{"formula": "CuF6InNi", "sg": "P-31c", "xc": "r2SCAN+U", "V_zz(Cu) [×10²¹ V/m²]": 0.69, "Cu quadrupolar asymmetry parameter η_Q": 0.00, "magnitude of C_Q(Cu) [MHz]": 3.67, "highest ν_NQR(Cu) [MHz]": 1.84, "V_zz(Ni) [×10²¹ V/m²]": 0.15, "Ni quadrupolar asymmetry parameter η_Q": 0.00}
{"formula": "B2Cl8Sr", "sg": "C2/c", "xc": "r2SCAN+rVV10", "V_zz(Sr) [×10²¹ V/m²]": 1.59, "Sr quadrupolar asymmetry parameter η_Q": 0.42, "magnitude of C_Q(Sr) [MHz]": 11.7, "highest ν_NQR(Sr) [MHz]": 1.93, "V_zz(B) [×10²¹ V/m²]": -0.72, "B quadrupolar asymmetry parameter η_Q": 0.67}
{"formula": "AuSbSe3Sr", "sg": "P21/m", "xc": "r2SCAN+rVV10", "V_zz(Sr) [×10²¹ V/m²]": -2.37, "Sr quadrupolar asymmetry parameter η_Q": 0.31, "magnitude of C_Q(Sr) [MHz]": 17.5, "highest ν_NQR(Sr) [MHz]": 2.89, "V_zz(Sb) [×10²¹ V/m²]": -14.9, "Sb quadrupolar asymmetry parameter η_Q": 0.14}
{"formula": "Gd3Bi5O12", "sg": "I-43m", "xc": "r2SCAN meta-GGA", "V_zz(Gd) [×10²¹ V/m²]": -18.1, "Gd quadrupolar asymmetry parameter η_Q": 0.00, "magnitude of C_Q(Gd) [MHz]": 557, "highest ν_NQR(Gd) [MHz]": 279}
{"formula": "InNa3Pu3Se8", "sg": "R-3m", "xc": "r2SCAN+rVV10", "V_zz(Na) [×10²¹ V/m²]": -0.12, "Na quadrupolar asymmetry parameter η_Q": 0.31, "magnitude of C_Q(Na) [MHz]": 0.300, "highest ν_NQR(Na) [MHz]": 0.152, "V_zz(In) [×10²¹ V/m²]": -0.68, "In quadrupolar asymmetry parameter η_Q": 0.00}
{"formula": "Rb3NaPa3Se8", "sg": "R-3m", "xc": "r2SCAN+rVV10", "V_zz(Rb) [×10²¹ V/m²]": -4.05, "Rb quadrupolar asymmetry parameter η_Q": 0.89, "magnitude of C_Q(Rb) [MHz]": 13.1, "highest ν_NQR(Rb) [MHz]": 7.35, "V_zz(Na) [×10²¹ V/m²]": 0.30, "Na quadrupolar asymmetry parameter η_Q": 0.00}
{"formula": "AgO6PuZn2", "sg": "P1", "xc": "r2SCAN+U", "V_zz(Ag) [×10²¹ V/m²]": 3.21, "Ag quadrupolar asymmetry parameter η_Q": 0.57}
{"formula": "AuEuIn", "sg": "Pnma", "xc": "r2SCAN meta-GGA", "V_zz(Eu) [×10²¹ V/m²]": 6.27, "Eu quadrupolar asymmetry parameter η_Q": 0.07, "magnitude of C_Q(Eu) [MHz]": 137, "highest ν_NQR(Eu) [MHz]": 41.0, "V_zz(In) [×10²¹ V/m²]": 8.18, "In quadrupolar asymmetry parameter η_Q": 0.60}
{"formula": "CaIn3", "sg": "P63/mmc", "xc": "r2SCAN meta-GGA", "V_zz(Ca) [×10²¹ V/m²]": 0.45, "Ca quadrupolar asymmetry parameter η_Q": 0.00, "magnitude of C_Q(Ca) [MHz]": 0.448, "highest ν_NQR(Ca) [MHz]": 0.096, "V_zz(In) [×10²¹ V/m²]": 4.03, "In quadrupolar asymmetry parameter η_Q": 0.25}
{"formula": "Nd(SO4)(OH)", "sg": "P21/c", "xc": "r2SCAN meta-GGA", "V_zz(H) [×10²¹ V/m²]": 4.07, "H quadrupolar asymmetry parameter η_Q": 0.02, "magnitude of C_Q(H) [MHz]": 0.282, "highest ν_NQR(H) [MHz]": 0.213, "V_zz(S) [×10²¹ V/m²]": 1.65, "S quadrupolar asymmetry parameter η_Q": 0.51}
{"formula": "Ca2YScSe4", "sg": "P2/m", "xc": "r2SCAN meta-GGA", "V_zz(Y) [×10²¹ V/m²]": 0.23, "Y quadrupolar asymmetry parameter η_Q": 0.30, "V_zz(Sc) [×10²¹ V/m²]": -0.28, "Sc quadrupolar asymmetry parameter η_Q": 0.02, "magnitude of C_Q(Sc) [MHz]": 1.50, "highest ν_NQR(Sc) [MHz]": 0.320}
{"formula": "BPd2Pt", "sg": "Pmmn", "xc": "r2SCAN meta-GGA", "V_zz(Pd) [×10²¹ V/m²]": 0.96, "Pd quadrupolar asymmetry parameter η_Q": 0.97, "magnitude of C_Q(Pd) [MHz]": 15.3, "highest ν_NQR(Pd) [MHz]": 4.06, "V_zz(B) [×10²¹ V/m²]": 0.54, "B quadrupolar asymmetry parameter η_Q": 0.41}
{"formula": "Fr2SbTl3", "sg": "C2/c", "xc": "r2SCAN meta-GGA", "V_zz(Fr) [×10²¹ V/m²]": 9.03, "Fr quadrupolar asymmetry parameter η_Q": 0.96, "V_zz(Sb) [×10²¹ V/m²]": -16.4, "Sb quadrupolar asymmetry parameter η_Q": 0.77, "magnitude of C_Q(Sb) [MHz]": 215, "highest ν_NQR(Sb) [MHz]": 59.2}
{"formula": "Fr2NaCdF6", "sg": "Fm-3m", "xc": "r2SCAN meta-GGA", "V_zz(Fr) [×10²¹ V/m²]": 0.00, "V_zz(Na) [×10²¹ V/m²]": 0.00, "V_zz(Cd) [×10²¹ V/m²]": 0.00, "V_zz(F) [×10²¹ V/m²]": 13.3, "F quadrupolar asymmetry parameter η_Q": 0.00}
{"formula": "Ga4IrLa2Rh3", "sg": "P-4m2", "xc": "r2SCAN meta-GGA", "V_zz(La) [×10²¹ V/m²]": -16.4, "La quadrupolar asymmetry parameter η_Q": 0.12, "magnitude of C_Q(La) [MHz]": 81.4, "highest ν_NQR(La) [MHz]": 17.4}
{"formula": "TlBaI3", "sg": "R-3", "xc": "r2SCAN+rVV10", "V_zz(Tl) [×10²¹ V/m²]": 3.89, "Tl quadrupolar asymmetry parameter η_Q": 0.00, "V_zz(Ba) [×10²¹ V/m²]": 1.53, "Ba quadrupolar asymmetry parameter η_Q": 0.00, "magnitude of C_Q(Ba) [MHz]": 8.71, "highest ν_NQR(Ba) [MHz]": 4.36}